Computed values

When positive charge carriers (holes) in tetragonal NaPPdS4 (I4/mcm) is calculated with HSE06 + SOC, the thermopower at 900 K for a doping level of 1e+18 cm⁻³ is 695 uV/K, the thermopower at 900 K for a doping level of 1e+19 cm⁻³ is 497 uV/K, the thermopower at 900 K for a doping level of 1e+20 cm⁻³ is 303 uV/K and the thermopower at 900 K for a doping level of 1e+21 cm⁻³ is 133 uV/K.
When trigonal O2SYb2 (P-3m1) is calculated with r2SCAN, the vibrational Helmholtz energy A_vib at 50 K is 49 meV/atom, the vibrational Helmholtz energy A_vib at 100 K is 47 meV/atom, the vibrational Helmholtz energy A_vib at 200 K is 34 meV/atom, the vibrational Helmholtz energy A_vib at 298 K is 12 meV/atom, the vibrational Helmholtz energy A_vib at 600 K is -94 meV/atom and the vibrational Helmholtz energy A_vib at 1000 K is -292 meV/atom.
When monoclinic MoO9Sc2Sr3 (C2/m) is calculated with r2SCAN (remark: has imaginary modes; without LO-TO splitting), the highest Γ-point phonon frequency is 820 cm⁻¹.
When chalcopyrite As2GeZn is calculated with r2SCAN, the average on-site harmonic force constant for zinc is 107 N/m, the average on-site harmonic force constant for germanium is 186 N/m and the average on-site harmonic force constant for arsenic is 171 N/m.